First-principles data

| compound | case | theory | Wiberg bond index of the Si–C bond to the leaving group | IAO charge on the central Si atom [e] | IAO partial charge of the leaving carbon atom [e] |
|---|---|---|---|---|---|
| the second transition state in the aqueous cleavage of the Si-C bond of SiF3-CH2Si(OH)3 (a cluster model of SiC or SiCO) by HF | 3 further explicit waters, etchant at 1 mol/L, associative path; at this point: Si-O forms, Si-C breaks and H transfer | ωB97M-V/SMD//B3LYP-D4 | 0.50 | 2.03 | -1.16 |